## CdMg2Se3 (Cc, no. 9)
HSE06 hybrid DFT results
calculated band gap: 2.89 eV